First-principles data

crystal, system, theory, remark, result
O dangling bond backed by a single Si near the interface of amorphous SiO₂ deposited on monolayer MoS₂, "2.4 Å deep in a-SiO₂, measured from interface 2", HSE06+D3(BJ), one site in one model; this method missed its lab check, "trap energy above the valence band of 1L MoS₂, 0/-1 transition 0.58 eV"
interstitial O atom close to the interface of amorphous Al₂O₃ with single-layer MoS₂, "0.4 Å into the monolayer MoS2 from interface 1, bonded to 1 S at charge 0, bonded to 2 Al + 1 H at charge -2", HISS, one site in one model; one charge is only metastable; includes a wider rearrangement of the stack; the defect moves or rebonds away from this site; not converged with the cell's size; its depth differs with its charge; the same calculation in HSE06 missed its lab check, "trap energy above the valence band of 1L MoS₂, 0/-1 transition 3.64 eV; trap energy above the valence band of 1L MoS₂, 0/-2 transition 2.51 eV"